Simulation summary

formula & space group & case & theory & remark & result \\
\hline
tetragonal BaCaHf$_2$O$_6$ & P4/mmm, #123 & - & PET-OMat-S (machine-learned potential) & - & lowest zone-center optical phonon frequency (negative if imaginary) -133.1 cm-1 \\
Ga2SeS & - & sheet, +4.5% biaxial strain in its plane & PBEsol & doubtful & conduction band minimum below the vacuum level 4.43 eV \\